DFT results

| Compound | Space group | Case | Method | Remark | Highest optical phonon frequency at Γ [cm⁻¹] |
|---|---|---|---|---|---|
| Mg7 S2 Se2 Te3 | C2/m, #12 | - | MACE-MPA-0 (machine-learned potential) | without LO-TO splitting | 286 |
| Hf1 N1 Sc2 | Immm, #71 | - | PET-OMAD-S (machine-learned potential) | without LO-TO splitting | 532 |
| Cd9 Li1 | P4/mmm, #123 | in the unit cell of Ag9Li | r2SCAN | without LO-TO splitting | 452 |
| SnGeSi4 | P3m1 | +1.6% uniaxial strain along [0001] | PET-MAD-S 1.6 (machine-learned potential) | without LO-TO splitting | 486 |
| Hf1 O6 Ti2 | Cm, #8 | - | r2SCAN | without LO-TO splitting | 805 |
| Bi1 Cs1 F6 Rb2 | R3, #146 | under biaxial strain of +1% in the (0001) plane, other dimensions fixed | PBEsol | without LO-TO splitting | 411 |
| Cu4 P1 | I4/m, #87 | - | HSE12 | without LO-TO splitting | 239 |
| Br1 C3 N1 | P2_1/m, #11 | - | rVV10 | doubtful: it relaxed to a cell whose proportions differ from the given one's by over 8%; without LO-TO splitting | 2229 |
| Al2 Hf3 Zn1 | P4/mmm, #123 | - | PET-MAD-S 1.6 (machine-learned potential) | without LO-TO splitting | 304 |
| Co1 Sc1 Si1 | P4/nmm, #129 | - | PBEsol | without LO-TO splitting | 396 |
| PbSi6C2Ge5 | R3m | - | r2SCAN | without LO-TO splitting | 757 |
| Ge1 Ti1 Zr1 | P-62m, #189 | - | PBEsol | without LO-TO splitting | 309 |
| Cu3 K1 S1 Se1 | P3m1, #156 | - | r2SCAN | without LO-TO splitting | 408 |
| Co1 Cu3 | R-3m, #166 | - | PBEsol | without LO-TO splitting | 281 |
| Hg1 Mg2 S5 Zn2 | R3m, #160 | - | PBEsol | without LO-TO splitting | 397 |
| thallium(I) selenide | P-3m1, #164 | in the unit cell of In2Se | SevenNet-0 (machine-learned potential) | without LO-TO splitting | 119 |